Simulation summary

Bi3Sb3Se4S2Te3 (space group P1) was studied in rev-vdW-DF2, where its me* equals 0.13 m0.